Calculated properties

Calculations on ordered In₀.₂₅Al₀.₇₅P in Pmm2 with PET-OMat-S (machine-learned potential) yield a θD^el of 444.3 K.
Calculations on Ag1 Fe1 Pd3 in C2/m with PET-OMat-S (machine-learned potential) yield a θD^el of 267.6 K.
With LDA, we obtain for Cu1 S4 Zn3 in P4̄3m a θD^el of 304.4 K.
With PBEsol, we obtain for Ag3CuIn in Pnma a θD^el of 192.8 K.
With PBEsol, we obtain for ordered Mg₀.₇₅Zn₀.₂₅Ga in Immm a θD^el of 237.4 K.
With PBEsol, we obtain for Ca2 Cl3 O2 in C2/m a θD^el of 235.4 K.
With PBEsol, we obtain for Ca2 N2 Sr1 in P3̄m1 a θD^el of 368.6 K.
With PBEsol, we obtain for TaNb5Se24I2 in Cccm a θD^el of 130.9 K.
With PBEsol, we obtain for Co1 Ir1 Rh1 Ta1 in P1̄ a θD^el of 456.9 K.
With HSE06, we obtain for Ac1 Bi1 Li2 Rb1 Sb1 in C2/m a θD^el of 189.6 K.
Calculations on Co1 La4 Sb2 in Cmmm with SevenNet-0 (machine-learned potential) (remark: doubtful: it relaxed to a cell whose proportions differ from the given one's by over 8%) yield a θD^el of 147.6 K.
With PBEsol, we obtain for Fe1 Nb1 Ti2 in Cmmm a θD^el of 373.8 K.
Calculations on Co1 Ge1 Ti2 in Pmc2₁ with PET-OMat-S (machine-learned potential) yield a θD^el of 414.7 K.
With HSE06, we obtain for ordered In₀.₇₅Al₀.₂₅P₀.₅As₀.₅ in Fmm2 a θD^el of 310.7 K.
With PBEsol, we obtain for Hf2ZrIrN in Cmcm a θD^el of 342.1 K.
With PBEsol, we obtain for La2 Pt1 Sn2 in C2/m a θD^el of 219.9 K.
Calculations on Be1 Cd1 P4 Si1 Sn1 in I4̄ with PET-OMat-S+D3(BJ) (machine-learned potential) yield a θD^el of 389.6 K.
With PBEsol, we obtain for As1 Fe2 La1 N1 in Cmcm a θD^el of 459.3 K.
With PBEsol, we obtain for Sr3PdAl3Ge2 in P-62m a θD^el of 324.3 K.
With PBEsol, we obtain for Mg1 S3 Sr2 in P3̄m1 a θD^el of 358.5 K.
With PBEsol, we obtain for Mo2 Ta2 W1 in Fmm2 a θD^el of 337.7 K.
With MACE-MPA-0 (machine-learned potential), we obtain for Pb1 Se2 Zn1 in P4/mmm a θD^el of 211.0 K.
Calculations on Hf1 Sb1 Ti2 in Cmcm with PBEsol yield a θD^el of 283.6 K.
Calculations on ordered CdTe₀.₁₂₅Se₀.₅S₀.₃₇₅ in P3m1 with Stillinger-Weber (force field) yield a θD^el of 268.0 K.
Calculations on Cu1 Ga1 Pt4 in C2/m with PBEsol yield a θD^el of 282.1 K.
With PBEsol, we obtain for Ag1 S4 Tl1 Zn2 in I4̄2m a θD^el of 242.4 K.
Calculations on C1 Si2 Sn1 in P2/m with PET-OMat-S (machine-learned potential) yield a θD^el of 397.5 K.
With MACE-MPA-0 (machine-learned potential), we obtain for Cu3 Ni3 Sb2 in Fmmm a θD^el of 300.8 K.
With MACE-MPA-0 (machine-learned potential), we obtain for ordered In₀.₈Ga₀.₂P₀.₈As₀.₂ in Imm2 a θD^el of 277.5 K.
Calculations on As1 Au1 La1 in P3m1 with PBEsol yield a θD^el of 248.2 K.
With PBEsol, we obtain for ordered K₀.₅Rb₀.₅CdF₃ in Fm3̄m a θD^el of 295.6 K.
Calculations on Sc3AlO in Pmmm with PBEsol yield a θD^el of 494.5 K.